First-principles data

* complexation equilibrium [Pt(H2O)4]²⁺ + Br⁻ ⇌ [PtBr(H2O)3]⁺ + H2O in water: LC-ωPBE-D3(BJ)/SMD//B3LYP-D4 with no outer waters (remark: the same calculation in ωB97M-V/SMD missed its lab check; the method's mean absolute error on like measurements is 10.4 log units) log stability constant (log₁₀ K) at 25 °C 16.1